Simulation summary

Compound; Theory; Remark; Result
glassy Hf₀.₅W₀.₂₇Ba₀.₂₃Ox; r2SCAN+rVV10; a learned potential made the glass; "mass per unit volume 7.366 g/cc; elastic modulus (E) 64.1 GPa; mean coordination of the cations 6.29; average distance between bonded atoms 2.248 angstrom; E_form -3.20 eV per atom"
glassy Si₀.₃₄Ge₀.₃₃Te₀.₃₃; r2SCAN+rVV10; a learned potential made the glass; "mass per unit volume 4.602 g/cc; elastic modulus (E) 47.4 GPa; average coordination number 3.33; average distance between bonded atoms 2.511 angstrom; E_form 0.110 eV per atom"
amorphous Fe45B31Co14C10; r2SCAN meta-GGA; a learned potential made the glass; "mass per unit volume 7.028 g/cc; average coordination number 11.1; average distance between bonded atoms 2.314 angstrom; E_form 0.0847 eV per atom"
non-crystalline cobalt-iron-boron (40 at.% Co, 40 at.% Fe and 20 at.% B); r2SCAN meta-GGA; a learned potential made the glass; "mass per unit volume 7.837 g/cc; average coordination number 12.3; average distance between bonded atoms 2.444 angstrom; E_form 0.00192 eV per atom"